- initial complex formed between Ta(CH3O)I4 and CH3OH in the gas phase before protolytic cleavage to Ta(CH3O)2I3 and HI, singlet spin state: ωB97X-D3(BJ) r(H–I) for the bond made in the reaction 2.73 Å, Mayer bond order of the H–I bond formed in the reaction 0.03